compound; symmetry; theory; bulk modulus [GPa]
Sn₃AlAg₁₂; No. 123; PBEsol; 104